Simulation summary

Compound  Space group  Functional  Result
YCoIn5  P4/mmm  r²SCAN  average QTAIM atomic volume of Y 16.7 Å3; average QTAIM atomic volume of Co 15.8 Å3; average QTAIM atomic volume of In 24.3 Å3
HfTaFeCo  F-43m  r²SCAN  average QTAIM atomic volume of Hf 13.1 Å3; average QTAIM atomic volume of Ta 15.9 Å3; average QTAIM atomic volume of Fe 15.7 Å3; average QTAIM atomic volume of Co 15.4 Å3
Ba3CaRu2O9  P-3m1  r²SCAN  average QTAIM atomic volume of Ba 22.0 Å3; average QTAIM atomic volume of Ca 10.5 Å3; average QTAIM atomic volume of Ru 9.7 Å3; average QTAIM atomic volume of O 12.6 Å3
SrSc4Pd5  P4/mmm  r²SCAN  average QTAIM atomic volume of Sr 19.0 Å3; average QTAIM atomic volume of Sc 10.9 Å3; average QTAIM atomic volume of Pd 25.9 Å3
Cu2BeGeSe4  I-42m  r²SCAN  average QTAIM atomic volume of Cu 14.7 Å3; average QTAIM atomic volume of Be 2.5 Å3; average QTAIM atomic volume of Ge 16.5 Å3; average QTAIM atomic volume of Se 28.5 Å3
Ti3CuGa2  P4/mmm  r²SCAN  average QTAIM atomic volume of Ti 11.6 Å3; average QTAIM atomic volume of Cu 17.3 Å3; average QTAIM atomic volume of Ga 19.0 Å3
Ti5As2S  Pbam  r²SCAN  average QTAIM atomic volume of Ti 11.5 Å3; average QTAIM atomic volume of As 23.5 Å3; average QTAIM atomic volume of S 20.1 Å3
Ni3Au2Zn4  C2/m  r²SCAN  average QTAIM atomic volume of Ni 12.1 Å3; average QTAIM atomic volume of Au 18.8 Å3; average QTAIM atomic volume of Zn 11.2 Å3
PdPtAl2  Fm-3m  r²SCAN  average QTAIM atomic volume of Pd 19.8 Å3; average QTAIM atomic volume of Pt 26.1 Å3; average QTAIM atomic volume of Al 5.6 Å3
LaMoBO6  P21  r²SCAN  average QTAIM atomic volume of La 17.7 Å3; average QTAIM atomic volume of Mo 10.1 Å3; average QTAIM atomic volume of B 1.4 Å3; average QTAIM atomic volume of O 14.4 Å3
Rb3AcU2O9  P-3m1  r²SCAN  average QTAIM atomic volume of Rb 23.9 Å3; average QTAIM atomic volume of Ac 21.6 Å3; average QTAIM atomic volume of U 14.4 Å3; average QTAIM atomic volume of O 15.8 Å3
Sc4IrGa12  Im-3m  r²SCAN  average QTAIM atomic volume of Sc 11.8 Å3; average QTAIM atomic volume of Ir 23.1 Å3; average QTAIM atomic volume of Ga 18.2 Å3
TiNbAl  P63/mmc  r²SCAN  average QTAIM atomic volume of Ti 12.1 Å3; average QTAIM atomic volume of Nb 19.3 Å3; average QTAIM atomic volume of Al 18.7 Å3
CaLaPd2In4  Amm2  r²SCAN  average QTAIM atomic volume of Ca 14.7 Å3; average QTAIM atomic volume of La 23.5 Å3; average QTAIM atomic volume of Pd 24.0 Å3; average QTAIM atomic volume of In 25.1 Å3
Ba2Pt9Al16  Immm  r²SCAN  average QTAIM atomic volume of Ba 23.8 Å3; average QTAIM atomic volume of Pt 33.8 Å3; average QTAIM atomic volume of Al 7.5 Å3
CaLaPd2  Pmc21  r²SCAN  average QTAIM atomic volume of Ca 14.5 Å3; average QTAIM atomic volume of La 23.9 Å3; average QTAIM atomic volume of Pd 29.6 Å3